When CuNaSe2 (Pnnm, orthorhombic) is calculated with DFT (r2SCAN), the formation enthalpy is -0.60 eV/atom. We ran DFT (PBE) on BeZrSi (P63/mmc, hexagonal) and found that its elastic shear modulus is 117 GPa and its E-modulus is 275 GPa. We ran DFT (r2SCAN) on KNa2Pb (Fm-3m) and found that its density ρ is 3.74 g/cm³ and its cohesive energy is 1.64 eV/atom. When lanthanum oxyselenide (Pnma, orthorhombic) is calculated with DFT (PBE), the total magnetic moment per atom is 0.00 μB per atom.